Simulation summary

Formula  Symmetry  Case  Functional  Remark  Hole effective mass (harmonic mean over directions) [mₑ]
Ba2CdB2O6  R-3m  -  r²SCAN+rVV10  -  1.473
Ge1 I4  C2/c  -  r²SCAN+D3(BJ)  doubtful  1.998
Ga5 N1 P4  Imm2  -  GGA-PBEsol  doubtful: the gap is so narrow that the bands may be inverted  0.335
C₂₀H₂₀S₂  P1̄  under 2 GPa pressure  DFT-LDA  doubtful  2.502